Within WC, RbKH2 (space group R3m) (remark: doubtful) is found to have a directionally averaged hole effective mass (harmonic mean) of 1.053 m_0.
HfS3Se5Sn3 (space group P3m1, trigonal) was studied in r2SCAN-L, where its directionally averaged hole effective mass (harmonic mean) equals 0.651 m_0.
Within PBEsol, Cl6GeSr (space group Fm-3m, cubic) (remark: doubtful) is found to have a directionally averaged hole effective mass (harmonic mean) of 2.118 m_0.
Within LDA, AgCd2GaS4 (space group I-42m, tetragonal) is found to have a directionally averaged hole effective mass (harmonic mean) of 0.322 m_0, a polycrystalline shear modulus in the Voigt-Reuss-Hill approximation of 20.41 GPa, a Young's modulus E in the Hill approximation of 55.84 GPa, a C11 of 87.42 GPa, a C12 of 63.69 GPa and a C13 of 62.07 GPa.
Within r2SCAN, ordered Y2Se0.5S1.5Te (space group C2, monoclinic) is found to have a directionally averaged hole effective mass (harmonic mean) of 0.433 m_0, a highest zone-center phonon frequency of the computed cell of 316.1 cm-1 and an energy relative to the composition-weighted average of Y2Se2Te and Y2S2Te in their Immm forms of 4.376 meV atom⁻¹.
Within PBEsol+U, BaLa2O6Ti (space group R3, rhombohedral) is found to have a directionally averaged hole effective mass (harmonic mean) of 1.631 m_0.
Within rSCAN, ordered Sc0.25In0.25Al0.5N (space group P-4m2, tetragonal) is found to have a directionally averaged hole effective mass (harmonic mean) of 1.015 m_0.
Cu2NaSe2Tl (space group P-3m1, trigonal) was studied in TASK, where its directionally averaged hole effective mass (harmonic mean) equals 0.468 m_0.
Ca4O3F2 (space group C2/m) was studied in HLE17 (remark: doubtful), where its directionally averaged hole effective mass (harmonic mean) equals 2.102 m_0.
Within PBEsol, AsPRb2S4 (space group P1, triclinic) (remark: doubtful) is found to have a directionally averaged hole effective mass (harmonic mean) of 1.839 m_0.
Within r2SCAN, magnesium germanium nitride (MgGeN2) (space group Cm, monoclinic) (remark: doubtful) is found to have a directionally averaged hole effective mass (harmonic mean) of 1.383 m_0.
GaKSn (space group P6_3/mmc, hexagonal) was studied in r2SCAN (remark: doubtful: the gap is so narrow that the bands may be inverted), where its directionally averaged hole effective mass (harmonic mean) equals 0.046 m_0.